crystal	system	functional	remark	Co 2p3/2 relative binding energy (substrate line set to zero) [eV]
bare Co(0001)	surface Co atom (bonded to 9 Co, and to N of the adsorbate; 0.2 Å above the adsorbate-free surface's top heavy atom) beside the adsorbed product of the step aniline → NHPh* + H* (aniline dissociates at a bond to H), coverage 1.19 per nm²	RPBE ΔSCF on r²SCAN+rVV10 geometries	its lab check passed, but had no case like this; the product may have lower forms; about the mean of a spin-split line	-0.08